crystal & space group & functional & remark & result \\
\hline
Ba2ScAlSe5 & Cmc21, #36 & r2SCAN+rVV10 & - & elastic stiffness constant C$_{11}$ 93.8 GPa; elastic stiffness constant C$_{12}$ 25.5 GPa; elastic stiffness constant C$_{13}$ 31.8 GPa; elastic stiffness constant C$_{22}$ 56.5 GPa; elastic stiffness constant C$_{23}$ 33.9 GPa; elastic stiffness constant C$_{33}$ 60.3 GPa \\
KLi$_{2}$Ga$_{2}$Ge$_{2}$ & R-3m, #166 & r2SCAN & - & Ge NQR frequency ν$_{NQR}$ (highest line) 3.28 MHz \\
PtZnAl$_{2}$ & Cmcm, #63 & r2SCAN & - & calculated E$_{g}$ (with SOC) 0.00 eV \\
Ho$_{2}$MgGe$_{2}$ & P4/mbm, #127 & r2SCAN & - & Fermi-level DOS projected onto Ho 5d orbitals (per eV per Ho atom) 0.43; Fermi-level DOS projected onto Ge 4s orbitals (per eV per Ge atom) 0.003; Fermi-level DOS projected onto Ge 4p orbitals (per eV per Ge atom) 0.13 \\
Pd$_{2}$ZrGe & Cmcm, #63 & r2SCAN & - & Pd-site V$_{zz}$ 4.11 ×10²¹ V/m²; η of the EFG at Pd 0.88; magnitude of the Pd quadrupole coupling constant 65.7 MHz; Pd NQR frequency ν$_{NQR}$ (highest line) 17.7 MHz; Zr-site V$_{zz}$ -3.10 ×10²¹ V/m²; η of the EFG at Zr 0.41 \\
Ra$_{4}$PbF$_{10}$ & R-3m, #166 & r2SCAN & - & nearest-neighbour bond length d(Pb–F) 2.50 angstrom; nearest-neighbour bond length d(Ra–F) 2.74 angstrom \\
Fe5Ir4 & I4/mmm & r2SCAN & - & average Bader charge of Fe 0.54 e; average Bader charge of Ir -0.67 e \\
HfSbSe$_{4}$ & C2/m, #12 & r2SCAN+rVV10 & - & wavelength of the dip in reflectivity 430 nm; reflectivity at the dip wavelength 28 % \\
HfZrPdZn & P4mm, #99 & r2SCAN & - & average Bader charge of Hf 1.39 e; average Bader charge of Zr 1.24 e; average Bader charge of Pd -1.59 e; average Bader charge of Zn -1.04 e \\
ZrRu4Zn2Ge & P4/mmm & r2SCAN & - & E$_{f}$ -0.29 eV atom⁻¹ \\
C$_{4}$H$_{7}$ON & P-1, #2 & r2SCAN+rVV10 & - & rigidity modulus 6.9 GPa; E-modulus 17.6 GPa; Poisson ratio (ν) 0.28; volumetric mass density 1.40 g cm⁻³; B 12.3 GPa; A^U 5.5 \\
CsTlOsO4 & I-4 & r2SCAN+rVV10 shifted to the HSE06 gap & - & calculated absorption onset relative to the band gap 0.01 eV; energy at which direct absorption first reaches 10 per micrometre 3.23 eV; direct-transition absorption coefficient α(589 nm) 0.00 per μm; maximum theoretical PV efficiency for a 0.5-micrometer-thick absorber (direct absorption only) 9.6 % \\
Sr$_{2}$CaGeO & P4/mmm, #123 & r2SCAN & - & O-site V$_{zz}$ 1.51 ×10²¹ V/m²; η of the EFG at O 0.00; magnitude of the O quadrupole coupling constant 0.937 MHz; O NQR frequency ν$_{NQR}$ (highest line) 0.281 MHz \\
YScZr$_{2}$Sb$_{2}$ & I4mm, #107 & r2SCAN & - & reflectance at a wavelength of 450 nm 40 %; reflectance at a wavelength of 550 nm 42 %; reflectance at a wavelength of 633 nm 46 %; reflectance at a wavelength of 650 nm 47 % \\
C$_{22}$H$_{12}$S & P2$_{1}$, #4 & r2SCAN+rVV10 & - & average Bader charge of C -0.03 e; average Bader charge of H 0.04 e; average Bader charge of S 0.20 e \\
SiBPN$_{4}$ & R3, #146 & r2SCAN & - & nearest-neighbour bond length d(B–N) 1.45 angstrom; nearest-neighbour bond length d(P–N) 1.53 angstrom; nearest-neighbour bond length d(Si–N) 1.63 angstrom \\
W4MoCr & P4/mmm & r2SCAN & - & atomic volume 15.2 Å³/atom \\
C$_{7}$H$_{5}$BiMoO$_{2}$ & C2/c, #15 & r2SCAN+rVV10 & - & average Bader charge of Mo 1.10 e; average Bader charge of H 0.10 e; average Bader charge of C 0.11 e; average Bader charge of Bi 0.09 e; average Bader charge of O -1.22 e \\
Cs$_{4}$NpBr$_{7}$ & C2/m, #12 & r2SCAN+rVV10 shifted to the HSE06 gap & - & refractive index at 589 nm in a direction 47° from the a axis 1.68; index of refraction for b-polarized light (589 nm) 1.68; n at 589 nm along the indicatrix axis 13° from the crystallographic c axis 1.70 \\
Ba$_{2}$Ni$_{2}$Au & Immm, #71 & r2SCAN & metallic, and in good metals electrons carry most of the heat & Pugh ratio (K/G) 2.16; P-wave velocity V$_{P}$ 2.42 km s⁻¹; v$_{t}$ 1.29 km s⁻¹; average sound speed v$_{avg}$ 1.44 km s⁻¹; T$_{Debye}$ 148 K; minimum lattice thermal conductivity 0.33 W m⁻¹ K⁻¹ \\
CuInGa3 & P21/m & r2SCAN & - & unscreened plasma energy of the conduction electrons 7.14 eV; smallest principal value of unscreened ħω_p 5.91 eV; lowest bulk plasmon energy 13.37 eV; plasmonic quality factor −ε$_{1}$/ε$_{2}$ at 633 nm 1.3; total solar absorptance of an opaque surface 16 %; visible transmittance T$_{vis}$ at a film thickness of 10 nm 10 % \\
CaYGaGe & Amm2, #38 & r2SCAN & - & volume scaling exponent of the magnetic moment -0.04; B 62.3 GPa \\
La4GeS3 & R-3m & r2SCAN+rVV10 & - & average Bader charge of La 1.59 e; average Bader charge of Ge -1.80 e; average Bader charge of S -1.52 e \\
SrSnO$_{3}$ & C2/m, #12 & r2SCAN & - & elastic stiffness constant C$_{46}$ 15.9 GPa \\